MnPt2Se6 (space group C2/m) was studied in r2SCAN+rVV10, where its calculated excess of a free layer's least direct gap over its band gap equals 0.07 eV, its depth of a free layer's highest filled level below the vacuum's equals 5.66 eV, its step in the vacuum level across a free layer equals 0.00 eV, its calculated excess of a free layer's band gap over the crystal's equals 0.79 eV and its net moment of a free layer equals 8.8 μB per nm².